{"formula": "MgAuIn", "sg": "F-43m", "xc": "DFT-LDA", "remark": "doubtful: it includes the strain energy of another functional's geometry", "ΔHf [eV atom⁻¹]": -0.37}
{"formula": "MgYAg₆", "sg": "C2/m", "xc": "optB88-vdW", "remark": "doubtful: it includes the strain energy of another functional's geometry", "ΔHf [eV atom⁻¹]": -0.22}
{"formula": "RhCoZnAl", "sg": "F4̄3m", "xc": "HSE06 hybrid DFT", "remark": "doubtful: it includes the strain energy of another functional's geometry", "ΔHf [eV atom⁻¹]": -0.52}
{"formula": "Zr₃Co", "sg": "Cmcm", "xc": "OFR2", "remark": "doubtful: it includes the strain energy of another functional's geometry", "ΔHf [eV atom⁻¹]": -0.21}
{"formula": "GeO2", "sg": "Pna21", "xc": "r2SCAN+rVV10", "ΔHf [eV atom⁻¹]": -1.77, "measured": "GeO2 (phase not stated): formation enthalpy -580 kJ/mol, or -2.004 eV/atom (298 K)"}
{"formula": "Rh₃Al₄", "sg": "R3̄m", "xc": "r2SCAN meta-GGA", "ΔHf [eV atom⁻¹]": -0.98}
{"formula": "Ti2Sn2SSe7", "sg": "Cm", "case": "sheet, 1 layer", "xc": "r2SCAN meta-GGA", "remark": "doubtful: it includes the strain energy of another functional's geometry", "ΔHf [eV atom⁻¹]": -0.80}
{"formula": "LuBiO2", "sg": "R-3m", "xc": "HSE06 hybrid DFT", "remark": "doubtful: it includes the strain energy of another functional's geometry", "ΔHf [eV atom⁻¹]": -2.45}
{"formula": "SnTaNbO₆", "sg": "Cm", "xc": "WC", "remark": "doubtful: it includes the strain energy of another functional's geometry", "ΔHf [eV atom⁻¹]": -2.44}
{"formula": "Ca₂Pt₂In", "sg": "C2/c", "xc": "DFT (PBEsol)", "ΔHf [eV atom⁻¹]": -0.86}
{"formula": "La2Ni3Au4", "sg": "Fmmm", "xc": "MS-PBEl", "remark": "doubtful: it includes the strain energy of another functional's geometry", "ΔHf [eV atom⁻¹]": -0.52}
{"formula": "C54 RuAl₂", "xc": "r2SCAN+rVV10", "remark": "doubtful: it includes the strain energy of another functional's geometry", "ΔHf [eV atom⁻¹]": -0.77}
{"formula": "MgLa4Cu", "sg": "P4/mmm", "xc": "DFT (PBEsol)", "ΔHf [eV atom⁻¹]": -0.03}
{"formula": "La₄GeP₂", "sg": "Cmcm", "xc": "r2SCAN+SOC", "remark": "doubtful: it includes the strain energy of another functional's geometry", "ΔHf [eV atom⁻¹]": -1.34}
{"formula": "V₃Mo", "sg": "Fm3̄m", "xc": "HSE06 hybrid DFT", "remark": "doubtful: it includes the strain energy of another functional's geometry", "ΔHf [eV atom⁻¹]": -0.06}
{"formula": "Ti₄CO", "sg": "I4₁md", "xc": "HSE06 hybrid DFT", "remark": "doubtful: it includes the strain energy of another functional's geometry", "ΔHf [eV atom⁻¹]": -1.37}